Calculated properties

MnAl(001) [P4/mmm] on TiN(100) [Fm-3m]; r2SCAN+rVV10; work per unit area to separate the interface into two free surfaces: 1.90 J m⁻²; shortest nearest-neighbour distance across the interface: 2.05 angstrom